ordered Zr$_{0.5}$Ti$_{0.5}$O$_2$ [Cmmm, no. 65], biaxially strained by -1% in the (001) plane | vdW-DF-C09 (remark: doubtful) | electron band mass 0.91 m_e
SrAgSH [P4/nmm, no. 129] | PBEsol | electron band mass 0.25 m_e
SnSi3O8 [P3m1] | r2SCAN | electron band mass 0.79 m_e
AgP$_2$SbSe$_6$ [C2, no. 5] | LDA (remark: doubtful) | electron band mass 0.21 m_e
ordered Li$_2$Zr$_{0.5}$Ti$_{0.5}$SiO$_5$ [P4mm, no. 99], (001) in-plane biaxial strain of +2.4%, no out-of-plane cell relaxation | LAK | electron band mass 2.82 m_e
PAsO4 [Pnma], -3% biaxial strain in the (100) plane, other dimensions held | rev-vdW-DF2 | electron band mass 1.13 m_e
InGa3Se2S2 [P3m1], +1% biaxial strain in the (0001) plane | PBE+D3(BJ) | electron band mass 0.12 m_e
Ge2STe [Cm], -1% biaxial strain in the (001) plane | r2SCAN | electron band mass 0.24 m_e
brookite TiO2 [Pbca] | PBE | electron band mass 1.82 m_e; vs observed: TiO2 (anatase, I41/amd): electron mass = 1 m_e (smallest effective mass, slightly oxygen-deficient)
Tl$_3$AsS$_3$ [R3m, no. 160], (11$\bar{2}$0) in-plane biaxial strain of +2%, no out-of-plane cell relaxation | PBEsol | electron band mass 0.35 m_e
ordered Hf$_{0.25}$Zr$_{0.5}$Ti$_{0.25}$O$_2$ [Cmm2, no. 35], biaxially strained by -4.5% in the (001) plane | PBEsol (remark: doubtful) | electron band mass 1.39 m_e
Mg$_2$TiO$_4$ (dimagnesium titanate) [P4$_1$22, no. 91], biaxially strained by -3% in the (001) plane | PBE | electron band mass 3.11 m_e
ordered Sn$_{0.5}$Ge$_{0.5}$S$_{0.5}$Se$_{0.5}$ [Pm, no. 6], biaxially strained by -2% in the (001) plane | PBEsol | electron band mass 0.21 m_e
SrGa$_2$Se$_4$ (strontium selenogallate) [Cccm, no. 66], biaxially strained by +2.4% in the (010) plane | LDA | electron band mass 0.36 m_e
InGaAl2N4 [Pm], +2% biaxial strain in the (001) plane, other dimensions held | WC | electron band mass 0.18 m_e
ordered Sn$_{0.25}$Ge$_{0.5}$Si$_{0.25}$O$_2$ [Cmm2, no. 35], (001) in-plane biaxial strain of +2%, no out-of-plane cell relaxation | PBE | electron band mass 0.21 m_e
ordered In$_{0.5}$GaAl$_{0.5}$S$_3$ [Cm, no. 8] | PBEsol | electron band mass 0.17 m_e
ordered Hf$_{0.75}$Zr$_{0.25}$S$_2$ [C2/m, no. 12], under uniaxial strain of +3% in the [001] direction, other dimensions fixed | rev-vdW-DF2 (remark: doubtful) | electron band mass 0.59 m_e
ordered Hf$_{0.25}$Ti$_{0.75}$O$_2$ [Cmmm, no. 65], biaxially strained by +1.5% in the (100) plane | PBEsol | electron band mass 1.02 m_e
ordered InSe$_{0.5}$S$_{0.5}$ [P$\bar{1}$, no. 2] | r2SCAN+D3(BJ) | electron band mass 0.27 m_e
Se$_3$MoO$_{12}$ [P4, no. 75] | r2SCAN (remark: doubtful: the gap is so narrow that the bands may be inverted) | electron band mass 0.53 m_e
Ga$_2$AlB$_3$N$_6$ [R3, no. 146], under 1.5 GPa pressure | rev-vdW-DF2 | electron band mass 0.46 m_e
Pb2GeS3 [P3m1], on the lattice of Pb2GeSe3 | PBEsol | electron band mass 0.26 m_e
ordered Mg$_{0.2}$Zn$_{0.8}$O [C2/m, no. 12], biaxially strained by -0.5% in the (001) plane | r2SCAN+D4 | electron band mass 0.25 m_e
strontium scandium titanium oxide (SrSc$_2$TiO$_6$) [Imm2, no. 44] | PBE | electron band mass 3.61 m_e
TiSi6C7 [R3m], -0.75% biaxial strain in the (0001) plane | PBEsol | electron band mass 1.17 m_e
ordered InGa$_{0.5}$Al$_{0.5}$O$_3$ [P$\bar{6}$m2, no. 187] | PBE | electron band mass 0.22 m_e
strontium titanium tin oxide (Sr$_2$TiSnO$_6$) [I4/m, no. 87], biaxially strained by -1.2% in the (001) plane | optB88-vdW | electron band mass 0.53 m_e
zinc tin lead chloride (ZnSnPbCl$_6$) [P312, no. 149] | PBEsol | electron band mass 0.33 m_e
ZrSn5N8 [F-43m] | PBEsol | electron band mass 0.13 m_e
ordered Sr$_{0.5}$Ca$_{0.5}$SnO$_3$ [Fm$\bar{3}$m, no. 225] | r2SCAN | electron band mass 0.23 m_e
ordered W$_{0.75}$Mo$_{0.25}$Se$_2$ [Imm2, no. 44], biaxially strained by -1.5% in the (010) plane | PBE+D3(BJ) (remark: doubtful) | electron band mass 0.43 m_e